Calculated properties

## Ir1 Mo1 Ti3 (Cmcm, orthorhombic), (001) surface plane, slab thickness = 4.4 Å
MS0 results
DOS within ~0.2 eV of EF: 0.827 states/eV per atom

## Al3 Cu2 Rh1 (P4/mmm, tetragonal), (101) surface plane, slab thickness = 11.4 Å
HSE results
DOS within ~0.2 eV of EF: 0.239 states/eV per atom

## Co1 Ni1 Pd1 Pt1 (I-4m2, tetragonal)
HSE results
DOS within ~0.2 eV of EF: 0.383 states/eV per atom
spin polarization near the Fermi level: -48.40 %
max. atomic spin moment ms: 2.394 μ_B

## Bi2 Sb1 Te1 (R-3m, rhombohedral), (10-10) surface plane, slab thickness = 4.0 Å
r²SCAN results
remark: doubtful
DOS within ~0.2 eV of EF: 0.550 states/eV per atom